Calculated properties

CH3C(CH)(O)O_ads on iridium (100); rev-vdW-DF2; nearest surface Ir distance from adsorbate C 2.00 angstrom; nearest surface Ir distance from adsorbate O 2.01 angstrom; d_C–H of the adsorbed species 1.10 angstrom; maximum C-C bond length within the adsorbate 1.53 angstrom; r_max(C–O), adsorbate-internal bonds 1.55 angstrom